Computed values

Crystal  Symmetry  System  Functional  Density of states within about 0.4 eV of the Fermi level [states/eV per atom]
monoclinic Hf<sub>3</sub>Zr<sub>2</sub>C<sub>2</sub>N<sub>3</sub>  Cm  neutral missing Hf atom (site 1 of 3), supercell of 30 atoms  PBE  0.205
Ti<sub>2</sub>CSn MAX phase  -  In dopant on a Sn site, +1.6% biaxial strain in the (0001) plane (indexed on the ordered cell), 1 in 8  optB86b-vdW  0.479